DD-PBE0 on HSE06 geometries gives an interstitial beryllium atom adjacent to a lithium-for-gallium substitution (Be_{i}–Li_{Ga}) in GaN (charge +1, spin 1/2, about Cs symmetry, nucleus: Ga with 4 N at 1.93 to 1.95 Å, 1.95 Å from the atom with the most spin, mean of 2 alike) (remark: the isotropic part lacks core polarization) a ⁶⁹Ga isotropic hyperfine coupling of -97.7 MHz and a b(⁶⁹Ga) (axial hf term, A∥ = a + 2b) of 1.65 MHz.

PBEsol on HSE06 geometries gives a nitrogen-for-oxygen substitution adjacent to an iron-for-gallium substitution (NO–FeGa) in monoclinic Ga2O3 (charge +1, spin 5/2, on the Ga site with 6 O at a mean 2.00 Å and the O site with 3 Ga at a mean 1.87 Å, about Cs symmetry, nucleus: Ga with 3 O at 1.83 to 1.86 Å and 1 N at 1.96 Å, 3.39 Å from the atom with the most spin, mean of 2 alike) (remark: the isotropic part lacks core polarization) a ⁶⁹Ga isotropic hyperfine coupling of 6.81 MHz and a b(⁶⁹Ga) (axial hf term, A∥ = a + 2b) of 0.73 MHz.